First-principles data

r2SCAN on HSE06 geometries predicts that a beryllium-on-carbon substitution in 4H-SiC (4H polytype, charge -1, spin 1/2, on the quasi-cubic site of C, about Cs symmetry, nucleus: Si with 3 C at 1.90 to 1.91 Å and 1 Be at 1.97 Å, 1.97 Å from the atom with the most spin, mean of 2 alike) (remark: the isotropic part lacks core polarization) has an isotropic ²⁹Si hyperfine coupling a of 27.5 MHz and an axial ²⁹Si hyperfine coupling b (A∥ = a + 2b) of 0.94 MHz.